Computed values

Crystal; Case; Theory; Remark; Result
surface reaction SiH3N(CH3)2* → SiH2N(CH3)2* + H* over NiSi(111) (Ni/Si termination) at a Me-amd coverage of 1.9 per nm²; 1.54 nm² cell, Me-amd: N,N'-dimethylacetamidinate; harmonic transition-state theory on r²SCAN+rVV10//rev-vdW-DF2; "the same calculation in rev-vdW-DF2 missed its lab check on clean surfaces' barriers; the layer rearranges into a higher form than its reference, and a lower one may exist; the search may have missed a lower arrangement of the layer; may be too fast, as any rise to the separated fragments isn't counted"; log10 of the unblocked reaction probability per gas-surface encounter at 300 °C (no blocking by the layer) 0.0
surface step chd* → cyclo[CH2CHCHCHCHCH]* + H* on the Ir(111) surface carrying 2.9 preadsorbed CH2CHCH2 per nm²; 1.03 nm² cell, chd: 1,3-cyclohexadiene; harmonic transition-state theory on rev-vdW-DF2; "this method missed its lab check on clean surfaces' barriers; the layer rearranges into a higher form than its reference, and a lower one may exist; any barrier to entering the layer is left out; may be too fast, as any rise to the separated fragments isn't counted"; log10 of the unblocked reaction probability per gas-surface encounter at 300 °C (no blocking by the layer) 0.0
CH3CH2OH(ads) → CH3CHOH(ads) + H(ads) on Ru(0001) with 0.6 nm⁻² of preadsorbed para-cymene; 1.59 nm² cell, cymene: p-cymene; harmonic transition-state theory on RPBE//rev-vdW-DF2; any barrier to entering the layer is left out; log10 of the unblocked reaction probability per gas-surface encounter at 300 °C (no blocking by the layer) -11.5
reaction Mo(CH2CHCH2)Cp(CO)2* → MoCp(CO)2* + CH2CHCH2* on Mo(321) precovered with 1.8 CH2CHCH2 per nm²; slab area 1.67 × 10⁻¹⁴ cm² per cell; harmonic transition-state theory on optB88-vdW//rev-vdW-DF2; "the same calculation in rev-vdW-DF2 missed its lab check on clean surfaces' barriers; the barrier may be far too high, as the path may not begin at the reactant's lowest pose; the layer rearranges into a higher form than its reference, and a lower one may exist; the search may have missed a lower arrangement of the layer; the saddle is mainly another motion than the bond's breaking; may be too fast, as any rise to the separated fragments isn't counted"; log10 of the unblocked reaction probability per gas-surface encounter at 300 °C (no blocking by the layer) 0.0
Cl loss from adsorbed IrCl(CO)3 to give Ir(CO)3* and Cl* on the Al/Ir termination of IrAl(110) in the presence of preadsorbed Ir (15.6 atoms nm⁻²); slab area 1.02 × 10⁻¹⁴ cm² per cell; harmonic transition-state theory on rev-vdW-DF2; "this method missed its lab check on clean surfaces' barriers; may be too fast, as any rise to the separated fragments isn't counted"; log10 of the reactive sticking coefficient at 300 °C 0.0
reaction Ru(Me-amd)2(CO)2* → Ru(Me-amd)2(CO)* + CO* on Al-terminated RuAl(100) precovered with 2.5 CH3 per nm²; 1.61 nm² cell, Me-amd: N,N'-dimethylacetamidinate; harmonic transition-state theory on RPBE//rev-vdW-DF2; "the barrier may be far too high, as the path may not begin at the reactant's lowest pose; the saddle has no imaginary mode on a rigid slab; any barrier to entering the layer is left out; DFT didn't follow the whole path; may be too fast, as any rise to the separated fragments isn't counted"; log10 of the unblocked reaction probability per gas-surface encounter at 300 °C (no blocking by the layer) -23.1
RhCl(CO)2* → RhCl(CO)* + CO* on Rh(211) precovered with 5.6 Cl atoms/nm²; slab area 1.07 × 10⁻¹⁴ cm² per cell; harmonic transition-state theory on optB88-vdW//rev-vdW-DF2; "the same calculation in rev-vdW-DF2 missed its lab check on clean surfaces' barriers; the layer rearranges into a higher form than its reference, and a lower one may exist; any barrier to entering the layer is left out; may be too fast, as any rise to the separated fragments isn't counted"; log10 of the unblocked reaction probability per gas-surface encounter at 300 °C (no blocking by the layer) 0.0
reaction Cu(P(CH3)3)(acac)* → Cu(acac)* + P(CH3)3* on Al-terminated θ-CuAl2(001) precovered with 5.5 C2H5 per nm²; 1.83 nm² cell, acac: acetylacetonate; harmonic transition-state theory on optB88-vdW//rev-vdW-DF2; "the same calculation in rev-vdW-DF2 missed its lab check on clean surfaces' barriers; the surface itself rearranges; the layer rearranges into a higher form than its reference, and a lower one may exist; a lower path, on which other bonds change too, may exist; any barrier to entering the layer is left out; may be too fast, as any rise to the separated fragments isn't counted"; log10 of the unblocked reaction probability per gas-surface encounter at 300 °C (no blocking by the layer) -6.0
reaction Pt(CH3)3(Cp)* → Pt(CH2)(CH3)2(Cp)* + H* on Si-terminated PtSi(011) (axes b < a < c) precovered with 17.7 Pt per nm²; slab area 1.58 × 10⁻¹⁴ cm² per cell; harmonic transition-state theory on optB88-vdW//rev-vdW-DF2; "the same calculation in rev-vdW-DF2 missed its lab check on clean surfaces' barriers; the barrier may be far too high, as the path may not begin at the reactant's lowest pose; may be too fast, as any rise to the separated fragments isn't counted"; log10 of the reactive sticking coefficient at 300 °C 0.0
reaction NiCp(NO)* → Ni(cyclo[CCHCHCHCH])(NO)* + H* on Ni-terminated δ-Ni2Si(100) (axes b < a < c) precovered with 4.8 I per nm²; slab area 1.05 × 10⁻¹⁴ cm² per cell; harmonic transition-state theory on RPBE//rev-vdW-DF2; may be too fast, as any rise to the separated fragments isn't counted; log10 of the unblocked reaction probability per gas-surface encounter at 300 °C (no blocking by the layer) -19.9
the reaction SiH3N(CH3)2* → N(CH3)2* + SiH3* on Ru/Si-terminated CsCl-type RuSi(110) precovered with 4.1 N(CH3)2 per nm²; 0.97 nm² cell; harmonic transition-state theory on optB88-vdW//rev-vdW-DF2; "the same calculation in rev-vdW-DF2 missed its lab check on clean surfaces' barriers; the saddle has no imaginary mode on a rigid slab; the surface itself rearranges; the layer rearranges into a higher form than its reference, and a lower one may exist; may be too fast, as any rise to the separated fragments isn't counted; further bonds break past the saddle"; log10 of the unblocked reaction probability per gas-surface encounter at 300 °C (no blocking by the layer) -13.5
dissociation of adsorbed AlH(CH3)2 into adsorbed AlH(CH3) and CH3 on Al-terminated Al3Ti(110) with 10.0 preadsorbed Cl atoms per nm²; slab area 1.4 × 10⁻¹⁴ cm² per cell; harmonic transition-state theory on rev-vdW-DF2; "this method missed its lab check on clean surfaces' barriers; the layer has a lower arrangement that the search missed; the surface itself rearranges; may include a further rebuilding of the surface; any barrier to entering the layer is left out; only an estimate, as no saddle converged"; log10 of the unblocked reaction probability per gas-surface encounter at 300 °C (no blocking by the layer) -5.4
reaction ScCp3* → Sc(cyclo[CCHCHCHCH])Cp2* + H* on Al/Sc-terminated Al3Sc(111) precovered with 10.3 Sc per nm²; slab area 2.03 × 10⁻¹⁴ cm² per cell; harmonic transition-state theory on rev-vdW-DF2; "this method missed its lab check on clean surfaces' barriers; the barrier may be far too high, as the top wasn't joined to the reactant; no saddle, as the path falls straight to the products; may be too fast, as any rise to the separated fragments isn't counted; further bonds break past the saddle"; log10 of the reactive sticking coefficient at 300 °C 0.0
the reaction HBr* → Br* + H* on Si-terminated tetragonal MoSi2(112) precovered with 6.5 Br per nm²; 1.24 nm² cell; harmonic transition-state theory on r²SCAN+rVV10//rev-vdW-DF2; "the same calculation in rev-vdW-DF2 missed its lab check on clean surfaces' barriers; the layer has a lower arrangement that the search missed; the surface itself rearranges"; log10 of the unblocked reaction probability per gas-surface encounter at 300 °C (no blocking by the layer) -2.4
surface reaction SiH2Cl2* → SiHCl2* + H* over CoSi(100) (Co/Si termination) at a Me-amd coverage of 3.2 per nm²; 1.56 nm² cell, Me-amd: N,N'-dimethylacetamidinate; harmonic transition-state theory on r²SCAN+rVV10//rev-vdW-DF2; "the same calculation in rev-vdW-DF2 missed its lab check on clean surfaces' barriers; the layer has a lower arrangement that the search missed; any barrier to entering the layer is left out; only an estimate, as no saddle converged; the slab's lower magnetic state isn't used"; log10 of the unblocked reaction probability per gas-surface encounter at 300 °C (no blocking by the layer) 0.0
TiSi2(111) surface reaction SiHCl3* → SiCl3* + H* (C54 structure, Si-terminated slab, 10.3 at./nm² of preadsorbed Cl); slab area 1.36 × 10⁻¹⁴ cm² per cell; harmonic transition-state theory on r²SCAN+rVV10//rev-vdW-DF2; "the same calculation in rev-vdW-DF2 missed its lab check on clean surfaces' barriers; the layer has a lower arrangement that the search missed; the barrier may be too high, as the path starts above the reactants' lowest state; the surface itself rearranges; counts from the reactant's rearranged layer; the top may be too high, as its layer is in a higher form than the reactant's; may include a further rebuilding of the surface; a lower path, on which other bonds change too, may exist; may be too fast, as any rise to the separated fragments isn't counted"; log10 of the unblocked reaction probability per gas-surface encounter at 300 °C (no blocking by the layer) -16.4